DFT results

O vacancy with 2 N in place of 2 O beside it near the interface of amorphous SiO2 on β-Ga2O3(-201), 1.0 Å into β-Ga2O3 from interface 1 by HSE06 (remark: one site in one model; involves a charge at which two N have bonded as N2 or its anion; includes a wider rearrangement of the stack; not checked against measurements) -> passivation reaction energy (negative if exothermic) exchanging atoms with N2 molecules and O2 molecules (Fermi level at mid-gap of β-Ga2O3) 6.16 eV